Calculations on a self-trapped hole in In3(PO4)2 (space group I-43d) with r²SCAN yield an energy gain upon self-trapping of 0.88 eV, a level energy relative to the VBM (E − E_VBM) of 2.04 eV and a lattice deformation energy of 1.16 eV.

Calculations on an electron trapped by its own lattice distortion in AgCuHgS₄Si (space group I4̄) with r²SCAN (remark: no self-trapped carrier was found) yield an energy gain upon self-trapping of 0.00 eV.